| Compound | System | Theory | Remark | E_sol relative to monoclinic TaON (taken up) and monoclinic ZrO2 (given off) [eV per Ta] | Magnitude of the dopant-induced change in the vacuum potential step across the slab [eV] |
|---|---|---|---|---|---|
| polar o-phase (Pca21) ZrO2 (100) film with 6 layers of metal ions and vacuum on both sides | polar axis c, 1×2 cell, bare, doped with 1 Ta for Zr and 1 N for O per 51 Å² cell, dopants in the middle layers | r2SCAN+rVV10 | not checked against measurements; the doped film is only metastable | 0.540 | 0.03 |